First-principles data

Q: What does GGA-PBEsol give for Mn segregated at the Σ5 (310)[001] symmetric tilt grain boundary in fcc Rh (one impurity atom per 0.91 nm²) (remark: the same calculation in r2SCAN missed its lab check)?
A: The segregation energy from a substitutional site in bulk Rh (negative if bound) (most stable site) is 0.07 eV.

Q: What does r2SCAN meta-GGA give for phosphorus at the coherent interface between Rh(111) and Ru(0001) (energetically preferred interstitial position, 0.75 nm² per solute atom, surface-cell ratio 1:1, rotation angle 0°, -0.6% and -0.6% strain applied to Ru) (remark: not checked against measurements; an idealized interface, with no sites tried inside the Ru)?
A: The segregation energy from a substitutional site in bulk Rh (negative if bound) is 0.92 eV.

Task: estimate the RPBE result for sulfur at the coincidence-lattice interface between the (111) face of Rh and the (001) face of TiN (areal solute density 1/1.00 nm⁻², commensurate 16:11 surface cells, θ = 4.3°, ε(TiN) = 2.4%, -0.8%) (remark: not checked against measurements; an idealized interface, with no sites tried inside the TiN).
Answer: segregation energy from a substitutional site in bulk Rh (negative if bound) (most stable site) -1.13 eV